1. cubic Te1 Zn1 [F4̄3m], Rh atom occupying a Zn lattice site: r2SCAN+rVV10 (remark: this charge state isn't settled) Bader charge of the Rh atom (defect charge +1) 0.03 e
2. HfZrO4 [Cmmm], Rh on Hf's site: r2SCAN Bader charge of the Rh atom (defect charge +3) 2.00 e, Bader charge of the Rh atom (defect charge +2) 2.05 e, Bader charge of the Rh atom (defect charge +1) 1.89 e, Bader charge of the Rh atom (defect charge 0) 1.70 e, Bader charge of the Rh atom (defect charge -1) 1.43 e, Bader charge of the Rh atom (defect charge -2) 1.12 e